Co2Ga2Ge in P-3m1, No. 164
functional: r²SCAN
volume: 13.3 Å³/atom